Calculated properties

compound & system & method & remark & cation-plane spacing d(1–2), numbered from the outermost plane, mean of top and bottom [Å] & cation-plane spacing d(2–3), numbered from the outermost plane, mean of top and bottom [Å] & cation-plane spacing d(3–4), numbered from the outermost plane, mean of top and bottom [Å] & cation-plane spacing d(4–5), numbered from the outermost plane, mean of top and bottom [Å] \\
\hline
suspended 8-cation-layer-thick membrane cut parallel to the (100) plane of polar orthorhombic HfO$_2$ (Pmn2_1) & indexed on a 3.4 × 5.1 × 3.8 Å cell, with 2 H2O taken up on each face per 39 Å² cell & r2SCAN+rVV10 & not checked against measurements & 1.621 & 1.738 & 1.681 & 1.724 \\